{"compound": "RbAlTe2 (rubidium aluminum telluride)", "space_group": "No. 15", "method": "GGA-PBE", "volume [Å³ per atom]": 41}